Calculated properties

[rev-vdW-DF2] substitutional W on one Si site 0.5 Å below the Si-terminated (112) surface of tetragonal WSi2: z(W) − z(top atoms of clean surface) = -0.06 angstrom, off-centre displacement of the tungsten atom = 0.51 angstrom, r(W–nearest Si) = 2.45 angstrom, nearest W–W distance for the W atom = 2.66 angstrom, Bader effective charge of W = 0.07 e, maximal displacement magnitude among host atoms = 0.38 angstrom
[rev-vdW-DF2] stepped Ir(211) with one Ir atom at a depth of 0.7 Å replaced by W: z(W) − z(top atoms of clean surface) = -0.73 angstrom, off-centre displacement of the tungsten atom = 0.05 angstrom, r(W–nearest Ir) = 2.61 angstrom, Bader effective charge of W = 1.13 e, maximal displacement magnitude among host atoms = 0.04 angstrom
[rev-vdW-DF2] substitutional W on one Si site 4.4 Å below the Si-terminated C54-TiSi2(111) surface, axes a < b < c (remark: the clean surface is partly reconstructed): z(W) − z(top atoms of clean surface) = -4.42 angstrom, off-centre displacement of the tungsten atom = 0.22 angstrom, r(W–nearest Si) = 2.53 angstrom, r(W–nearest Ti) = 2.58 angstrom, Bader effective charge of W = -0.31 e, maximal displacement magnitude among host atoms = 0.14 angstrom
[rev-vdW-DF2] stepped Rh(211) with one Rh atom at a depth of 2.2 Å replaced by W: z(W) − z(top atoms of clean surface) = -2.15 angstrom, off-centre displacement of the tungsten atom = 0.09 angstrom, r(W–nearest Rh) = 2.56 angstrom, Bader effective charge of W = 1.11 e, maximal displacement magnitude among host atoms = 0.04 angstrom
[rev-vdW-DF2] W substituting for one Rh atom at a depth of 4.3 Å in Al/Rh-terminated RhAl(110): z(W) − z(top atoms of clean surface) = -4.29 angstrom, off-centre displacement of the tungsten atom = 0.05 angstrom, r(W–nearest Al) = 2.61 angstrom, r(W–nearest Rh) = 2.99 angstrom, Bader effective charge of W = -1.88 e, maximal displacement magnitude among host atoms = 0.06 angstrom
[rev-vdW-DF2] W substituting for one Ir atom at a depth of 0.3 Å in Al/Ir-terminated IrAl(110): z(W) − z(top atoms of clean surface) = -0.13 angstrom, off-centre displacement of the tungsten atom = 0.13 angstrom, r(W–nearest Ir) = 2.66 angstrom, r(W–nearest Al) = 2.69 angstrom, Bader effective charge of W = -0.08 e, maximal displacement magnitude among host atoms = 0.35 angstrom
[rev-vdW-DF2] W substituting for one Si atom at a depth of 4.4 Å in Co/Si-terminated CoSi(100): z(W) − z(top atoms of clean surface) = -4.30 angstrom, off-centre displacement of the tungsten atom = 0.14 angstrom, r(W–nearest Co) = 2.39 angstrom, r(W–nearest Si) = 2.69 angstrom, Bader effective charge of W = 0.71 e, maximal displacement magnitude among host atoms = 0.25 angstrom